At the r2SCAN+rVV10 level, GaN:Zn,Ti (16.7 and 16.7 cat%, respectively), layered hexagonal structure with the layers fixed flat (on a wurtzite-phase (0001) template at 0% epitaxial strain, single quasirandom Ga32Zn8Ti8N48 supercell) shows an average Bader charge of Ga of 1.69 e, an average Bader charge of Zn of 1.13 e, an average Bader charge of Ti of 2.04 e and an average Bader charge of N of -1.66 e.